| formula | system | theory | remark | transition-state energy relative to that on the clean surface, both referenced to the gas phase [eV] |
|---|---|---|---|---|
| reaction SiCl2SiCl3* → SiCl3* + SiCl2* on Si-terminated tetragonal MoSi2(112) precovered with 3.2 CH per nm² | surface cell area 1.24 nm² | RPBE//rev-vdW-DF2 | the barrier may be too high, as the path starts above the reactants' lowest state; the surface itself rearranges; the clean surface's value is doubtful | 0.23 |